First-principles data

Cd₂Rh₄CoSiB₂ (space group P4/mbm) / r²SCAN / ρ 9.97 g cm⁻³ / formation energy with respect to competing phases 41 meV per atom / cohesive energy (E_coh) 4.98 eV atom⁻¹ / D(E_F) 0.23 per eV per atom
Al₂MnO₅(001) surface (space group Cc) / r²SCAN (remark: may be polar) / surface formation energy 1.8 J m-2